Simulation summary

Q: What does r²SCAN+rVV10 give for Br8PbSnSr2 (C2/m)?
A: The formation enthalpy is -1.84 eV per atom.

Q: What does HSE give for InB3PSb3 (Pmm2)?
A: The formation enthalpy is 0.24 eV per atom.

Q: What does MACE-MPA-0 (machine-learned potential) give for ordered Zn0.75Cd0.25As2 (P-3m1)?
A: The formation enthalpy is 0.11 eV per atom.

Q: What does TPSS give for TiRuPtAl (P4mm)?
A: The formation enthalpy is -0.87 eV per atom.

Q: What does r²SCAN give for Al4N3P (P3m1)?
A: The formation enthalpy is -1.14 eV per atom.

Q: What does r²SCAN+rVV10 give for BiGa2S4Sb (P2) (remark: doubtful: it includes the strain energy of another functional's geometry)?
A: The formation enthalpy is -0.54 eV per atom.

Q: What does GGA-PBEsol give for Ge3N8Si2Sn (R-3m) (remark: doubtful: two programs disagree under PBEsol)?
A: The formation enthalpy is -0.27 eV per atom.

Task: estimate the SevenNet-l3i5 (machine-learned potential) result for Al3GaGd (I4mm).
Answer: formation enthalpy -0.38 eV per atom

Q: What does r²SCAN give for Ag2HgSiOTe3 (Cm)?
A: The formation enthalpy is -0.39 eV per atom.

Q: What does MACE-MPA-0 (machine-learned potential) give for Y2Si3 (Imm2)?
A: The formation enthalpy is -0.64 eV per atom.

Task: estimate the WC result for YTaSbO (P4/nmm).
Answer: formation enthalpy -1.71 eV per atom

Task: estimate the GGA-PBEsol result for TiIrCo4 (F-43m).
Answer: formation enthalpy -0.23 eV per atom

Q: What does BEEF-vdW give for As4BeSn2Zn (I-4)?
A: The formation enthalpy is -0.17 eV per atom.

Task: estimate the AM05 result for ordered PbS0.5Se0.5 (R-3m).
Answer: formation enthalpy -0.59 eV per atom

Q: What does SevenNet-0 (machine-learned potential) give for AsNaO4Zn (I-4)?
A: The formation enthalpy is -1.57 eV per atom.

Task: estimate the HSE result for AuCuSn (P4/nmm) (remark: doubtful: it includes the strain energy of another functional's geometry).
Answer: formation enthalpy 0.03 eV per atom

Task: estimate the HSE result for RhTa2 (I4/mcm) (remark: doubtful: it includes the strain energy of another functional's geometry).
Answer: formation enthalpy -0.43 eV per atom

Task: estimate the optPBE-vdW result for CaRbSb (P4/nmm).
Answer: formation enthalpy -0.88 eV per atom

Q: What does rMS-RPBEl give for NbP2Y (R-3m)?
A: The formation enthalpy is -1.12 eV per atom.

Task: estimate the r²SCAN result for LaSiZn3 (I4mm).
Answer: formation enthalpy -0.50 eV per atom

Task: estimate the PET-OMAD-S (machine-learned potential) result for AlBGa2N4 (R3m).
Answer: formation enthalpy -0.76 eV per atom

Task: estimate the SOGGA result for Al3NiPd2 (P4/mmm).
Answer: formation enthalpy -0.81 eV per atom

Task: estimate the r²SCAN result for V4AuC2P (P-6m2).
Answer: formation enthalpy -0.64 eV per atom

Q: What does SG4 give for Cs2LiNa3P2 (Pm)?
A: The formation enthalpy is -0.26 eV per atom.

Q: What does GGA-PBEsol give for Al2AuCu5 (I4/mmm)?
A: The formation enthalpy is -0.19 eV per atom.

Task: estimate the GGA-PBEsol result for La4CuGa (P4/mmm).
Answer: formation enthalpy -0.19 eV per atom

Q: What does MACE-MPA-0 (machine-learned potential) give for BiBrCa4STe (I-4m2)?
A: The formation enthalpy is -1.58 eV per atom.

Task: estimate the r²SCAN result for SrYPt2Ga2 (P-3m1).
Answer: formation enthalpy -1.05 eV per atom

Q: What does rev-vdW-DF2 give for Nb2C (P-3m1)?
A: The formation enthalpy is -0.56 eV per atom.
Measurements on Nb2C (phase not stated) find a formation enthalpy of -185.8 kJ/mol, or -0.6419 eV/atom (298 K).

Q: What does r²SCAN+D3(BJ) give for B2BaO3S3Zr (P1) (remark: doubtful: it includes the strain energy of another functional's geometry)?
A: The formation enthalpy is -2.25 eV per atom.

Q: What does GGA-PBEsol give for Ge4O9Sn (C2)?
A: The formation enthalpy is -1.62 eV per atom.

Task: estimate the SCAN+rVV10 result for Al3CuHf3Si2 (P-62m).
Answer: formation enthalpy -0.58 eV per atom